At the harmonic transition-state theory on RPBE//rev-vdW-DF2 level, the reaction cyclo[CH(SiI2)CHCHCHCH]* → (Cp)* + SiI2* on Si-terminated C49-TiSi2(021) (axes a < c < b) (remark: an adsorbate has partly split) shows a log10 of the backward rate constant in site⁻¹ s⁻¹ at 300 °C and unit coverages of 4.2.